DFT results

Formula  Space group  Case  Theory  Remark  Result
WN₂ (tungsten dinitride)  No. 181  (10-11) surface plane, 15.8 Å thin film  HISS  -  ionization energy 5.99 eV
L10 NiPt  -  Cr_Ni, 1/16 substitution  r2SCAN meta-GGA  -  energy of substitution -0.41 eV
Ti₂RuRh(110)  No. 225  8.6 Å thin film  vdW-DF3-opt1  -  WF 4.61 eV
Ni₃InAl₂(101)  No. 123  11.1 Å thin film  r2SCAN meta-GGA  -  WF 4.22 eV
MoRh₂Cu  No. 139  -  DFT (PBEsol)  -  volume 13.4 Å³/atom
ordered Sc₀.₅In₀.₂₅Al₀.₂₅N  No. 99  Pb_Sc (site 2 of 2), 1/8 substitution  AK13  doubtful: the moment doesn't fit the electron count, so bands are partly filled on this k-mesh  net μ_spin per cell 0.749 Bohr magnetons; maximum spin magnetic moment on a single atom 0.193 Bohr magnetons
TiMo₃S₇Se  No. 6  Te_S (site 6 of 7), 1/28 substitution  r²SCAN+D3(BJ)-ATM  -  energy of substitution 1.41 eV
ZrTaRu  -  (110) film, about 11 Å thick, with Co for the outermost Ru  r2SCAN meta-GGA  -  density of states N(E) averaged over approximately EF ± 0.2 eV 0.579 states/eV per atom; DOS spin polarization near EF 11.12 %; maximum spin magnetic moment on a single atom 1.373 Bohr magnetons
Na₂CrF₄(010)  No. 14  18.7 Å thin film  r2SCAN meta-GGA  -  EA 0.98 eV
Mn₂GeBr₆  No. 12  Cu_Mn, 1/8 substitution  HSE06 hybrid DFT  doubtful  maximum spin magnetic moment on a single atom 4.562 Bohr magnetons
CoAuSn₄(11-20)  No. 166  13.4 Å thin film  r2SCAN meta-GGA  -  WF 4.44 eV
TiNbRh6In4  I4/mmm  -  HSE12s  -  density of states N(E) averaged over approximately EF ± 0.4 eV 0.377 states/eV per atom; formation energy referenced to the P4/mmm phases of TiRh₃In₂ and NbRh₃In₂ 9.017 meV atom⁻¹
LiFeW₂O₈  No. 15  V_O⁰ (site 3 of 4), cell size N_atoms = 48  HSE06 hybrid DFT  not the ground state  computed largest eigenvalue gap in the neighborhood of the Fermi level 1.029 eV; computed HOMO-LUMO gap 0.549 eV; net μ_spin per cell 18 Bohr magnetons; maximum spin magnetic moment on a single atom 4.171 Bohr magnetons
ordered FeGa₀.₂₅Al₀.₇₅  No. 47  -  PET-OMat-S (machine-learned potential)  -  compression modulus 165 GPa
Ba₂Zn₃GaSn₄  No. 115  -  r2SCAN meta-GGA  -  a 4.836 Å; c 11.10 Å; crystallographic density Dx 6.496 g/cm³; ⟨dNN⟩ 2.927 Å; mean Ga–neighbor distance (4 nearest neighbors) 2.807 Å
Y5NiAu4  P4/mmm  -  r2SCAN meta-GGA  -  formation enthalpy -0.80 eV atom⁻¹
Zr₃Ni₄Ge₂Si₂  No. 71  -  DFT (PBEsol)  -  Debye temperature from elastic constants 520.2 K
alpha-ruthenium tetraphosphide(010)  -  11.6 Å thin film  r2SCAN meta-GGA  -  EA 4.91 eV
ScCu₉Al₂  No. 12  Cu_Al⁰, cell size N_atoms = 36  r2SCAN meta-GGA  -  density of states N(E) averaged over approximately EF ± 0.4 eV 0.446 states/eV per atom
NiAs-type SnCu  -  -  optB88-vdW  -  density of states N(E) averaged over approximately EF ± 0.4 eV 0.318 states/eV per atom
Sc2PSb  C2/m  -  r2SCAN meta-GGA  -  a 6.776 Å; unit-cell edge length b 3.911 Å; c 6.976 Å; crystallographic density Dx 4.607 g/cm³; ⟨dNN⟩ 2.744 Å; mean P–neighbor distance (6 nearest neighbors) 2.687 Å
Ba3Sc4O9  R-3m  -  HSE06+BSE  -  EB of the lowest-lying direct exciton 0.777 eV; lowest optically allowed excitonic transition energy 4.757 eV; refractive index at 589 nm including excitonic effects 2.097
Ni₅Ge  -  (100)-oriented film, roughly 11 Å in thickness, outermost Ni sites occupied by Co  DFT (PBEsol)  -  WF 4.51 eV
NiCu4Al2  Cm  (010) surface, 5.4 Å film  r2SCAN meta-GGA  doubtful  density of states N(E) averaged over approximately EF ± 0.2 eV 0.341 states/eV per atom
Zr₂TiS₄Se₂  No. 8  Se_S⁰ (site 3 of 4), 36-atom simulation cell, with respect to the elemental phases  r²SCAN+D3(BJ)  -  ΔEf 0.47 eV
BaMg₆Ga₄  No. 187  V_Mg⁰ (12-fold site), cell size N_atoms = 33  rev-vdW-DF2  -  density of states N(E) averaged over approximately EF ± 0.4 eV 0.322 states/eV per atom
ordered Mg₀.₈Zn₀.₂Rh  No. 123  -  DFT (PBEsol)  without LO-TO splitting  highest phonon wavenumber at q = 0 (without LO–TO splitting) 324 1/cm
SrP  No. 189  Se_P (site 1 of 2), 1/18 substitution  HSE06 hybrid DFT  -  computed largest eigenvalue gap in the neighborhood of the Fermi level 0.473 eV; computed HOMO-LUMO gap 0.000 eV
MgZrRhZn  F-43m  (110) surface, 9.1 Å film  r²SCAN+rVV10  -  density of states N(E) averaged over approximately EF ± 0.2 eV 0.706 states/eV per atom
MgC₂ (magnesium dicarbide)  No. 136  (100) surface plane, 15.7 Å thin film  HISS  -  ionization energy 7.61 eV
AgBC₄N₄ (silver tetracyanoborate)  No. 215  Cr_Ag, 1/4 substitution  RS-DDH  -  computed largest eigenvalue gap in the neighborhood of the Fermi level 4.953 eV; computed HOMO-LUMO gap 4.953 eV; net μ_spin per cell 5 Bohr magnetons; maximum spin magnetic moment on a single atom 3.534 Bohr magnetons
Ba₃InSe₄Br  No. 69  Cl_Br, 1/4 substitution  DD-r²SCANH  -  computed largest eigenvalue gap in the neighborhood of the Fermi level 3.875 eV; computed HOMO-LUMO gap 3.875 eV